DFT results

compound, symmetry, case, theory, remark, isotropic ⁹Be hyperfine coupling a [MHz], axial ⁹Be hyperfine coupling b (A∥ = a + 2b) [MHz], quadrupole coupling eQVzz/h of ⁹Be [MHz], net spin on the atom (in its Voronoi cell) [electrons]
h-BN, P63/mmc, "Be on B's site next to Si on B's site, at the measured lattice, charge +1, spin 1/2, about C1 symmetry, nucleus: Be with 3 N at 1.55 to 1.58 Å, part of the defect, 1.58 Å from the atom with the most spin", r2SCAN on HSE06 geometries, -, 3.40, -0.79, 2.28, -0.004
gallium nitride, -, "B–Be defect pair (B(Ga)–Be(i)), charge +1, spin 1/2, about Cs symmetry, nucleus: Be with 3 N at 1.62 to 1.80 Å, 1 B at 1.89 Å and 3 Ga at 2.38 to 2.54 Å, part of the defect, 1.89 Å from the atom with the most spin", DD-PBE0 on HSE06 geometries, this charge is never the stable one, 0.36, -0.73, -1.24, 0.024